Computed values

a-Hf₁₆.₆₇Si₁₆.₆₇O₆₆.₆₇ (at.%), substitutional nickel on the silicon site (NiSi), average over sites; HSE (remark: this method missed its lab check; a learned potential made the glass; only 2 of 6 sites gave a value); vertical CTL (0 → +1) vs. VBM -0.26 eV; vertical charge transition level below the CBM, charge 0 to +1 6.22 eV
a-Ti₃₃.₃₃O₆₆.₆₇ (at.%), carbon interstitial (Cᵢ), average over sites; HSE (remark: this method missed its lab check; a learned potential made the glass); vertical CTL (+2 → +3) vs. VBM 0.02 eV; vertical charge transition level below the CBM, charge +2 to +3 4.24 eV
a-Hf₃₃.₃₃O₆₆.₆₇ (at.%), substitutional cobalt on the hafnium site (CoHf), average over sites; HSE (remark: this method missed its lab check; a learned potential made the glass; often inside a band); vertical CTL (-2 → -3) vs. VBM 5.90 eV; vertical charge transition level below the CBM, charge -2 to -3 -0.32 eV
a-Si₄₀N₄₀O₂₀ (at.%), substitutional fluorine on the nitrogen site (FN), average over sites; HSE (remark: this method missed its lab check in oxides; a learned potential made the glass; often inside a band); vertical CTL (+1 → +2) vs. VBM -0.19 eV; vertical charge transition level below the CBM, charge +1 to +2 4.89 eV
a-Si₃₆.₃₆N₁₈.₁₈O₄₅.₄₅ (at.%), substitutional chlorine on the nitrogen site (ClN), average over sites; HSE (remark: this method missed its lab check in oxides; a learned potential made the glass; HSE06 spreads holes too much in silica; only 3 of 6 sites gave a value); vertical CTL (+2 → +1) vs. VBM 4.30 eV; vertical charge transition level below the CBM, charge +2 to +1 1.16 eV
amorphous Si3N4, Os on Si's site, mean over sites; HSE (remark: this method missed its lab check in oxides; a learned potential made the glass; often inside a band); vertical CTL (-1 → -2) vs. VBM 4.06 eV; vertical charge transition level below the CBM, charge -1 to -2 0.15 eV
a-Al₅₀N₅₀ (at.%), chlorine interstitial (Clᵢ), average over sites; HSE (remark: this method missed its lab check in oxides; a learned potential made the glass; only 2 of 6 sites gave a value); vertical CTL (0 → +1) vs. VBM -0.34 eV; vertical charge transition level below the CBM, charge 0 to +1 4.01 eV